{"formula": "Be₂NiCr₂", "sg": "#139", "xc": "r2SCAN meta-GGA", "elastic shear modulus [GPa]": 75, "Young's modulus [GPa]": 186}
{"formula": "Be₁₁C₄N₂", "sg": "#12", "xc": "r2SCAN meta-GGA", "elastic shear modulus [GPa]": 75, "Young's modulus [GPa]": 196}